Calculations on GeSn<sub>2</sub>ZnO<sub>4</sub> (Imm2, No. 44) (pressurized to 3 GPa) with r²SCAN+rVV10 yield a calculated band gap of 1.23 eV.
With PBE, we obtain for TiCo<sub>2</sub>Al (P4/mmm, No. 123) (+2% (001) biaxial strain) a lattice constant a of 3.005 Å, a lattice constant c of 5.603 Å, a density of 6.327 g/cm³, a mean distance to the nearest neighbour of 2.544 Å, a shortest distance from Al to its first shell of neighbours of 2.546 Å and a longest distance from Al to its first shell of neighbours of 2.546 Å.
With PBEsol, we obtain for CrN (I4/mmm, No. 139) (+1% (001) biaxial strain, out-of-plane dimension fixed) (remark: doubtful) a density of states within about 0.4 eV of the Fermi level of 0.617 states/eV per atom.
Calculations on Na3CuO3 (P42/mnm) (+1.5% biaxial strain in the (110) plane, other dimensions held) with B3LYP yield a calculated band gap of 3.01 eV.